DFT results

[r2SCAN] orthorhombic NbZrB4 [Immm] (remark: doubtful: it includes the strain energy of another functional's geometry): mixing energy relative to ZrB2 and NbB2 in the P6/mmm structure = 2.270 meV/atom